Simulation summary

Ti2Co4Al3 (P-3m1), neutral Co vacancy (14-fold site), 36-atom cell, from the pure elements
functional: DFT (PBEsol)
ΔEf: 0.8 eV

InGa2AlP4 (Amm2), neutral P-on-Ga antisite (site 1 of 2), 32-atom cell, from the pure elements
functional: DFT (PBEsol)
ΔEf: 2.4 eV

GaHg2AgSe4 (I-42m), V_Hg^{0} center, vs. pure elements, 32 atoms/cell
functional: WC
remark: doubtful: it includes the strain energy of another functional's geometry
ΔEf: 1.9 eV

MoSc2CaO6 (R3), Ca_Sc^{0} center (site 1 of 2), vs. pure elements, 40 atoms/cell
functional: HSE06 hybrid DFT
remark: doubtful: it includes the strain energy of another functional's geometry
ΔEf: 1.3 eV

Ag5Pt4 (I4/mmm), Pt_Ag^{0} center (next to 6 Ag and 6 Pt), 27-atom supercell, Ag-rich conditions
functional: r²SCAN+SOC
remark: doubtful: it includes the strain energy of another functional's geometry
ΔEf: 0.0 eV

Sn2Ge3 (C2/m), neutral Ge vacancy (site 1 of 3), 30-atom cell, Ge-rich
functional: DFT (PBEsol)
ΔEf: 1.2 eV

Ni3PtRu3Ge4 (P3m1), Ru_Ge^{0} center (8-fold site), vs. pure elements, 33 atoms/cell
functional: HSE06 hybrid DFT
remark: doubtful: it includes the strain energy of another functional's geometry
ΔEf: 2.2 eV

SrMg5Zn2 (Immm), neutral Mg vacancy (9-fold site), 24-atom cell, from the pure elements
functional: PET-MAD-S 1.6 (machine-learned potential)
ΔEf: 1.1 eV

Ga4In4SSe7 (P1), V_Se^{0} center (site 7 of 7), vs. pure elements, 32 atoms/cell
functional: r²SCAN+D3(BJ)
ΔEf: 2.4 eV

SnBa3O (Imma), V_Ba^{0} center (13-fold site), vs. pure elements, 30 atoms/cell
functional: r2SCAN meta-GGA
ΔEf: 1.9 eV

Zn3Hg2Cd3S8 (P3m1), V_S^{0} center (site 6 of 8), vs. pure elements, 48 atoms/cell
functional: r2SCAN meta-GGA
ΔEf: 3.9 eV

Al3Zn2La2 (P21/m), V_Zn^{0} center, vs. pure elements, 28 atoms/cell
functional: r²SCAN+SOC
ΔEf: 1.5 eV

Hg3Cd3S2Te4 (Pm), Cu_i^{0} center, vs. pure elements, 24 atoms/cell
functional: DFT-LDA
remark: doubtful: it includes the strain energy of another functional's geometry
ΔEf: 1.0 eV

CaBa3Te4 (Cmmm), Ca_i^{0} center, vs. pure elements, 32 atoms/cell
functional: r2SCAN meta-GGA
ΔEf: 2.1 eV

In5AlAs4Sb2 (P1), neutral As-on-In antisite (site 1 of 5), 24-atom cell, from the pure elements
functional: DFT-LDA
remark: doubtful: it includes the strain energy of another functional's geometry
ΔEf: 1.6 eV

Pt3PdS4 (P42/m), V_Pt^{0} center (site 1 of 2), vs. pure elements, 32 atoms/cell
functional: WC
remark: doubtful: it includes the strain energy of another functional's geometry
ΔEf: 2.1 eV